- step HCOOH* + F* → HCOO* + HF* on Mo(110) with a preadsorbed F coverage of 10.7 nm⁻², 1.12 nm² cell: r2SCAN+rVV10//rev-vdW-DF2 (remark: the same calculation in rev-vdW-DF2 missed its lab check on clean surfaces' barriers; the layer rearranges into a higher form than its reference, and a lower one may exist; the layer has a lower arrangement that the search missed) activation energy relative to the separately adsorbed reactants 0.54 eV
- reaction Ru(dmpd)2* + O* → Ru(CH3C(CH)CHC(CH2)CH3)(dmpd)* + OH* on Ru(10-15), dmpd: 2,4-dimethylpentadienyl: optB88-vdW//rev-vdW-DF2 (remark: the same calculation in rev-vdW-DF2 missed its lab check; a much lower path may exist) activation energy relative to the separately adsorbed reactants 1.60 eV